First-principles data

r2SCAN predicts that orthorhombic Pb<sub>2</sub>TiO<sub>6</sub> (Pbcn, #60) has a formation energy from the elements of -1.74 eV/atom.
r²SCAN+rVV10 predicts that triclinic Sn4YCsS10 (P-1) has a formation energy from the elements of -0.92 eV/atom.
HSE06 gives cubic LiAlMo<sub>4</sub>O<sub>8</sub> (F-43m, #216) a formation energy from the elements of -2.00 eV/atom.
r2SCAN gives monoclinic GaZr<sub>2</sub>MoN<sub>5</sub> (C2/m, #12) a formation energy from the elements of -1.10 eV/atom.
r²SCAN+U predicts that monoclinic Zn<sub>7</sub>FeScO<sub>10</sub> (Pm, #6) has a formation energy from the elements of -1.99 eV/atom.
r²SCAN+rVV10 gives monoclinic Pt<sub>2</sub>GaSe<sub>5</sub>F (Pm, #6) a formation energy from the elements of -0.80 eV/atom.
r2SCAN gives W7Ge (Im-3m) a formation energy from the elements of 0.24 eV/atom.
r²SCAN+U predicts that YWO4 (P2/c) has a formation energy from the elements of -2.98 eV/atom.
r2SCAN predicts that cubic Ga<sub>8</sub>PbAs<sub>6</sub>Te (F-43m, #216) has a formation energy from the elements of -0.29 eV/atom.
r2SCAN gives rhombohedral TaWC<sub>2</sub> (R-3m, #166) a formation energy from the elements of -0.20 eV/atom.
r²SCAN+rVV10 gives trigonal CuPdTe<sub>3</sub> (P-3m1, #164) a formation energy from the elements of -0.22 eV/atom.
r²SCAN+rVV10 gives tetragonal Th<sub>3</sub>IrO<sub>4</sub>H<sub>5</sub> (P4/mmm, #123) (non-spin-polarized) a formation energy from the elements of -2.20 eV/atom.
r2SCAN gives monoclinic Ni<sub>4</sub>GeSi<sub>3</sub> (Pm, #6) a formation energy from the elements of -0.41 eV/atom.
r²SCANh predicts that orthorhombic PdTi<sub>2</sub>O<sub>6</sub> (Cmmm, #65) has a formation energy from the elements of -2.36 eV/atom.
r2SCAN predicts that tetragonal SrMg<sub>2</sub>Ge (P4<sub>2</sub>/mmc, #131) has a formation energy from the elements of -0.28 eV/atom.
r²SCAN+rVV10 predicts that monoclinic AgAu<sub>5</sub>Se<sub>3</sub> (C2/c, #15) has a formation energy from the elements of -0.03 eV/atom.
r²SCAN+rVV10 gives Ba4Sb2Te (I-42d) a formation energy from the elements of -1.58 eV/atom.
r2SCAN predicts that tetragonal Mn<sub>2</sub>CoPd<sub>2</sub> (I4/mmm, #139) has a formation energy from the elements of -0.27 eV/atom.
r2SCAN gives orthorhombic Pd<sub>5</sub>Ag<sub>2</sub>Si<sub>3</sub> (Cmc2<sub>1</sub>, #36) (non-spin-polarized) a formation energy from the elements of -0.38 eV/atom.
r²SCAN+rVV10 predicts that triclinic In<sub>23</sub>C<sub>40</sub>F<sub>37</sub> (P-1, #2) has a formation energy from the elements of -1.38 eV/atom.
r2SCAN gives rhombohedral Cu<sub>2</sub>C (R-3m, #166) a formation energy from the elements of 0.17 eV/atom.
r2SCAN predicts that monoclinic Mn<sub>3</sub>SiO<sub>8</sub> (C2/m, #12) has a formation energy from the elements of -2.21 eV/atom.
r2SCAN predicts that tetragonal K<sub>4</sub>Ag<sub>3</sub>NiTe<sub>4</sub> (P-42m, #111) has a formation energy from the elements of -0.65 eV/atom.
r²SCAN+U+rVV10 predicts that orthorhombic NaFeO(SeO<sub>3</sub>) (Pbca, #61) has a formation energy from the elements of -1.47 eV/atom.